[hybrid DFT (HSE06)] CrNb4N5 (space group I4/m), (001) facet, 8.6 Å thick: net magnetization = 0.33 μB/atom
[hybrid DFT (HSE06)] NiPdPt3Fe5 (space group P4mm): net magnetization = 1.82 μB/atom
[hybrid DFT (HSE06)] VCa6S7O (space group I4mm): net magnetization = 0.07 μB/atom
[MS-B86bl] FeCa4O5 (space group I4/m): net magnetization = 0.40 μB/atom
[hybrid DFT (HSE06)] La2CoRhO6 (space group R-3), (11-20) surface, 8.4 Å film: net magnetization = 0.40 μB/atom
[N12] Rh5Cr2, (001)-cut slab, thickness ≈ 10 Å, indexed as {11-23} in the underlying hexagonal cell, Ir substituted for the outermost Rh: net magnetization = 0.14 μB/atom
[hybrid DFT (HSE06)] Ga2TiZr2 (space group P4/mbm), (101) facet, 5.0 Å thick: net magnetization = 0.21 μB/atom
[DFT (PBEsol)] Ni2PtRh4Co (space group Cm): net magnetization = 0.57 μB/atom
[DFT (PBEsol)] CuCo2Ti3 (space group P-3m1), (10-10) facet, 10.9 Å thick: net magnetization = 0.00 μB/atom
[HISS] CoPd4Ni3 (space group P3m1), (11-20) surface, 6.6 Å film: net magnetization = 0.80 μB/atom
[BLYP] MoW2Nb2Ta, (100)-cut slab, ca. 10 Å thick, in the ordered crystal's own setting, outermost Mo sites occupied by Co: net magnetization = 0.06 μB/atom
[DFT-LDA] ZrCr2S4 (space group C2/m), (001) facet, 16.2 Å thick: net magnetization = 0.82 μB/atom
[DFT (r2SCAN)] GdY3Sc4O12 (space group Pm): net magnetization = 0.35 μB/atom
[WC] FeNi2 (space group I4/mmm), (110) surface, 5.2 Å film: net magnetization = 1.42 μB/atom
[DFT (r2SCAN)] InAu2Gd (space group Fm-3m): net magnetization = 1.79 μB/atom
[HSE12s] FeCrSb4 (space group P2/m), (110) facet, 11.1 Å thick: net magnetization = 1.08 μB/atom
[DFT (r2SCAN)] Fe2Co (space group I4/mmm), (110) surface, 5.9 Å film: net magnetization = 2.53 μB/atom
[DFT (PBEsol)] CoTeO3 (space group Pnma), (001) facet, 5.3 Å thick (remark: not the ground state): net magnetization = 0.26 μB/atom
[DFT (r2SCAN)] SrNi2F6 (space group P-31m), (11-20) surface, 10.4 Å film: net magnetization = 0.44 μB/atom
[DFT (PBEsol)] Al3PtFe2 (space group P4/mmm), (101) facet, 11.0 Å thick: net magnetization = 0.22 μB/atom
[DFT (PBEsol)] UCoSn (space group P-62m), (10-10) surface, 12.0 Å film: net magnetization = 0.68 μB/atom
[HISS] Pd4Gd2SiGe3 (space group Amm2): net magnetization = 1.43 μB/atom
[DFT (PBEsol)] MoCuO4 (space group Cmcm), (110) facet, 4.8 Å thick: net magnetization = 0.17 μB/atom
[DFT (r2SCAN)] Ni5Co6Ir (space group Immm): net magnetization = 1.31 μB/atom